Computed values

compound; case; functional; remark; ESP step change (top-side vacuum minus bottom-side vacuum) [V]
MoSe2/In2S3 heterobilayer with polar α-In2Se3-type In2S3; 2×2 on √3×√3R30° supercell, mismatch taken by the polar layer, difference toward-MoSe2 minus away-from-MoSe2 dipole; HSE06-D3(BJ) on r2SCAN+rVV10 geometries; not checked against measurements; 3.316